Simulation summary

Compound, System, Theory, Remark, Result
amorphous In-Ga oxide (In:Ga = 1:5), "Ga atom (bonded to 4 O; 2.29 Å from the defect) at an O vacancy (charge +2; the missing O was bonded to 3 Ga; nearest metals Ga at 2.1 Å, Ga at 2.3 Å, Ga at 2.7 Å, Ga at 2.7 Å and Ga at 3.8 Å)", DFT-r2SCAN, "such values missed their lab check; a learned potential made the glass; the sign means little, as η is near 1", quadrupole coupling C_Q of ⁷¹Ga 26.1 MHz; field-gradient asymmetry η 0.98
amorphous In-Ga-Zn-O (In:Ga:Zn = 1:4:1), "Ga atom (bonded to 5 O; 3.90 Å from the defect) at interstitial H (charge -1; as H on metal; nearest metals Ga at 1.6 Å, Ga at 1.6 Å, Ga at 2.5 Å, Ga at 3.1 Å and Ga at 3.3 Å)", LAK on r2SCAN geometries, such values missed their lab check; a learned potential made the glass; usually not the lowest form at this charge; includes a lasting rearrangement of the glass, quadrupole coupling C_Q of ⁷¹Ga 5.9 MHz
non-crystalline In-Ga oxide of metal composition In:Ga = 3:1, "Ga atom (bonded to 4 O; 3.64 Å from the defect) at an O vacancy (charge +2; the missing O was bonded to 3 In; nearest metals In at 2.2 Å, In at 2.3 Å, In at 2.4 Å, Ga at 3.6 Å and Ga at 3.8 Å)", HSE06 on r2SCAN geometries, "such values missed their lab check; a learned potential made the glass; includes a lasting rearrangement of the glass; the sign means little, as η is near 1", quadrupole coupling C_Q of ⁷¹Ga -12.9 MHz
non-crystalline Ga-Zn oxide of metal composition Ga:Zn = 1:2, "Ga atom (bonded to 4 O; 3.62 Å from the defect) at interstitial H (charge -1; as a hydroxyl; nearest metals Zn at 2.4 Å, Zn at 2.5 Å, Ga at 2.6 Å, Zn at 2.7 Å and Ga at 3.2 Å)", LAK on r2SCAN geometries, "such values missed their lab check; a learned potential made the glass; the structure isn't a minimum in HSE06; metals trap two of the electrons, and in HSE06 such forms are almost never as stable as charge +1; includes a lasting rearrangement of the glass", quadrupole coupling C_Q of ⁷¹Ga -6.0 MHz
non-crystalline In-Ga oxide of metal composition In:Ga = 2:1, "Ga atom (with a share of the trapped electrons; neighbours O at 1.85, 1.85 and 1.88 Å; nearest metal In at 2.64 Å; 2.77 Å from the defect) at interstitial H (charge -1; as a hydroxyl; nearest metals In at 2.5 Å, In at 2.7 Å, In at 2.7 Å, In at 2.7 Å and In at 2.8 Å)", HSE06 on r2SCAN geometries, "such values missed their lab check; a learned potential made the glass; metals trap two of the electrons, and in HSE06 such forms are almost never as stable as charge +1; includes a lasting rearrangement of the glass", quadrupole coupling C_Q of ⁷¹Ga 8.5 MHz; field-gradient asymmetry η 0.57
low-density a-InGaZnO4 (ρ = 5.53 g/cm³), "Ga atom (bonded to 4 O; 3.49 Å from the defect) at interstitial H (charge -1; as H on metal; nearest metals Ga at 1.5 Å, Ga at 2.7 Å, Ga at 2.8 Å, Ga at 3.2 Å and Zn at 3.3 Å)", LAK on r2SCAN geometries, such values missed their lab check; a learned potential made the glass; usually not the lowest form at this charge; includes a lasting rearrangement of the glass, quadrupole coupling C_Q of ⁷¹Ga 20.2 MHz
amorphous Ga-Zn oxide (Ga:Zn = 2:1), "Ga atom (bonded to 4 O; 3.89 Å from the defect) at interstitial H (charge -1; as a hydroxyl; nearest metals Ga at 2.3 Å, Zn at 2.4 Å, Ga at 2.5 Å, Ga at 2.5 Å and Zn at 2.7 Å)", DFT-r2SCAN, such values missed their lab check; a learned potential made the glass; metals trap two of the electrons; includes a lasting rearrangement of the glass, quadrupole coupling C_Q of ⁷¹Ga -20.6 MHz; field-gradient asymmetry η 0.63
non-crystalline Ga-Zn oxide of metal composition Ga:Zn = 1:5, "Ga atom (bonded to 4 O; 2.98 Å from the defect) (the higher in coupling of 2 such) at interstitial H (charge -1; as H on metal; nearest metals Zn at 1.6 Å, Zn at 1.7 Å, Zn at 2.7 Å, Zn at 2.9 Å and Zn at 3.0 Å)", DFT-r2SCAN, such values missed their lab check; a learned potential made the glass; usually not the lowest form at this charge; includes a lasting rearrangement of the glass, quadrupole coupling C_Q of ⁷¹Ga 11.4 MHz; field-gradient asymmetry η 0.84
amorphous-phase Ga2O3, "Ga atom (bonded to 6 O; 3.47 Å from the defect) at an O vacancy holding one H (charge +1; as H on metal; the missing O was bonded to 3 Ga; nearest metals Ga at 1.6 Å, Ga at 2.8 Å, Ga at 3.0 Å, Ga at 3.1 Å and Ga at 3.3 Å)", LAK on r2SCAN geometries, such values missed their lab check; a learned potential made the glass, quadrupole coupling C_Q of ⁷¹Ga 23.3 MHz
amorphous In-Ga-Zn-O (In:Ga:Zn = 5:1:6), "Ga atom (bonded to 4 O at 1.82 to 1.89 Å), defect-free, melt-quenched sample 7", DFT-r2SCAN, "such values missed their lab check; a learned potential made the glass; the sign means little, as η is near 1", quadrupole coupling C_Q of ⁷¹Ga -13.9 MHz; field-gradient asymmetry η 0.99
amorphous In-Ga-Zn-O (In:Ga:Zn = 1:3:6), "Ga atom (bonded to 4 O; 2.46 Å from the defect) at an O vacancy (charge +2; the missing O was bonded to 1 Ga and 3 Zn; nearest metals Zn at 2.0 Å, Zn at 2.1 Å, Zn at 2.1 Å, Ga at 2.5 Å and Zn at 3.2 Å)", HSE06 on r2SCAN geometries, such values missed their lab check; a learned potential made the glass, quadrupole coupling C_Q of ⁷¹Ga 29.1 MHz
non-crystalline In-Ga oxide of metal composition In:Ga = 1:1, "Ga atom (with a share of the trapped electrons; neighbours O at 1.84, 1.92 and 1.96 Å; nearest metal In at 2.62 Å; 1.5 Å from the defect) at an O vacancy holding one H (charge -1; as H on metal; the missing O was bonded to 2 In and 1 Ga; nearest metals Ga at 1.5 Å, In at 1.8 Å, In at 2.3 Å, Ga at 3.0 Å and Ga at 3.3 Å)", DFT-r2SCAN, "such values missed their lab check; a learned potential made the glass; it may ionize in a larger cell; metals trap two of the electrons, and in HSE06 such forms are almost never as stable as charge +1", quadrupole coupling C_Q of ⁷¹Ga -19.5 MHz; field-gradient asymmetry η 0.20
amorphous In-Ga-Zn-O (In:Ga:Zn = 3:2:1), "Ga atom (bonded to 5 O; 3.79 Å from the defect) at an O vacancy (charge +2; the missing O was bonded to 4 In; nearest metals In at 2.2 Å, In at 2.4 Å, In at 2.5 Å, In at 2.5 Å and In at 3.0 Å)", DFT-r2SCAN, such values missed their lab check; a learned potential made the glass, quadrupole coupling C_Q of ⁷¹Ga -16.0 MHz; field-gradient asymmetry η 0.75
amorphous In-Ga-Zn-O (In:Ga:Zn = 2:3:1), "Ga atom (bonded to 4 O at 1.81 to 1.87 Å) (the 2nd highest in coupling of 3 such), defect-free, melt-quenched sample 7", HSE06 on r2SCAN geometries, such values missed their lab check; a learned potential made the glass, quadrupole coupling C_Q of ⁷¹Ga -6.1 MHz
amorphous In-Ga-Zn oxide (In:Ga:Zn = 3:1:2), "Ga atom (bonded to 5 O; 3.90 Å from the defect) at an O vacancy with one H 3.3 Å away (charge -1; as H on metal; the missing O was bonded to 3 In and 1 Zn; the metals nearest to the vacant site are In at 1.7 Å, In at 2.1 Å, In at 2.5 Å, In at 2.7 Å and Zn at 3.7 Å)", HSE06 on r2SCAN geometries, "such values missed their lab check; a learned potential made the glass; it may ionize in a larger cell; metals trap two of the electrons, and in HSE06 such forms are almost never as stable as charge +1", quadrupole coupling C_Q of ⁷¹Ga -20.9 MHz
amorphous In-Ga-Zn-O (In:Ga:Zn = 1:1:2), "Ga atom (bonded to 6 O; 3.80 Å from the defect) at an O vacancy with one H 2.4 Å away (charge -1; as H on metal; the missing O was bonded to 1 In, 1 Ga and 2 Zn; the metals nearest to the vacant site are Zn at 1.5 Å, Zn at 1.6 Å, In at 2.0 Å, Ga at 3.0 Å and Ga at 3.6 Å)", LAK on r2SCAN geometries, "such values missed their lab check; a learned potential made the glass; it may ionize in a larger cell; metals trap two of the electrons, and in HSE06 such forms are almost never as stable as charge +1; includes a lasting rearrangement of the glass", quadrupole coupling C_Q of ⁷¹Ga 14.9 MHz
non-crystalline Ga-Zn oxide of metal composition Ga:Zn = 1:1, "Ga atom (with a share of the trapped electrons; neighbours O at 1.83, 1.90 and 1.91 Å; nearest metal Ga at 2.43 Å; 1.72 Å from the defect) at an O vacancy (charge 0; the missing O was bonded to 2 Ga and 1 Zn; nearest metals Ga at 1.2 Å, Ga at 1.7 Å, Zn at 2.7 Å, Ga at 3.1 Å and Zn at 3.3 Å)", HSE06 on r2SCAN geometries, such values missed their lab check; a learned potential made the glass, quadrupole coupling C_Q of ⁷¹Ga 18.1 MHz; field-gradient asymmetry η 0.84
non-crystalline Ga-Zn oxide of metal composition Ga:Zn = 5:1, "Ga atom (bonded to 4 O; 3.88 Å from the defect) at an O vacancy (charge +2; the missing O was bonded to 2 Ga and 1 Zn; nearest metals Ga at 2.0 Å, Ga at 2.1 Å, Zn at 2.5 Å, Ga at 3.6 Å and Zn at 3.7 Å)", HSE06 on r2SCAN geometries, such values missed their lab check; a learned potential made the glass, quadrupole coupling C_Q of ⁷¹Ga -21.6 MHz
amorphous In-Ga-Zn-O (In:Ga:Zn = 2:1:2), "Ga atom (with a share of the trapped electrons; neighbours O at 1.86, 1.86 and 1.88 Å; nearest metal Ga at 2.39 Å; 2.31 Å from the defect) at interstitial H (charge -1; as a hydroxyl; nearest metals Ga at 2.3 Å, Ga at 2.5 Å, Ga at 2.6 Å, Zn at 2.6 Å and In at 2.6 Å)", HSE06 on r2SCAN geometries, "such values missed their lab check; a learned potential made the glass; metals trap two of the electrons, and in HSE06 such forms are almost never as stable as charge +1; includes a lasting rearrangement of the glass", quadrupole coupling C_Q of ⁷¹Ga -20.9 MHz; field-gradient asymmetry η 0.12
amorphous In-Ga-Zn-O (In:Ga:Zn = 2:1:1), "Ga atom (bonded to 4 O; 2.99 Å from the defect) at interstitial H (charge -1; as a hydroxyl; nearest metals Zn at 2.4 Å, Zn at 2.4 Å, Ga at 2.8 Å, In at 2.9 Å and Ga at 3.0 Å)", LAK on r2SCAN geometries, "such values missed their lab check; a learned potential made the glass; it may ionize in a larger cell; metals trap two of the electrons, and in HSE06 such forms are almost never as stable as charge +1", quadrupole coupling C_Q of ⁷¹Ga 22.1 MHz
amorphous In-Ga-Zn-O (In:Ga:Zn = 1:3:2), "Ga atom (bonded to 4 O at 1.84 to 1.88 Å), defect-free, melt-quenched sample 8", DFT-r2SCAN, such values missed their lab check; a learned potential made the glass, quadrupole coupling C_Q of ⁷¹Ga 18.4 MHz; field-gradient asymmetry η 0.48
non-crystalline In-Ga oxide of metal composition In:Ga = 1:2, "Ga atom (neighbours O at 1.80, 1.92 and 1.93 Å; H at 1.53 Å; nearest metal Ga at 2.89 Å; 1.53 Å from the defect) at an O vacancy holding two H (charge +2; as one H on metal and a hydroxyl; the missing O was bonded to 2 In and 1 Ga; nearest metals Ga at 1.9 Å, In at 2.3 Å, In at 2.4 Å, In at 3.4 Å and Ga at 3.5 Å)", DFT-r2SCAN, such values missed their lab check; a learned potential made the glass; includes a lasting rearrangement of the glass, quadrupole coupling C_Q of ⁷¹Ga 34.8 MHz; field-gradient asymmetry η 0.88
amorphous In-Ga-Zn oxide (In:Ga:Zn = 10:1:1), "Ga atom (bonded to 5 O; 3.20 Å from the defect) at an O vacancy (charge 0; the missing O was bonded to 2 Ga and 1 Zn; nearest metals Ga at 1.5 Å, Ga at 1.7 Å, Zn at 2.1 Å, Ga at 3.2 Å and In at 3.5 Å)", DFT-r2SCAN, such values missed their lab check; a learned potential made the glass; it may ionize in a larger cell, quadrupole coupling C_Q of ⁷¹Ga 22.7 MHz; field-gradient asymmetry η 0.29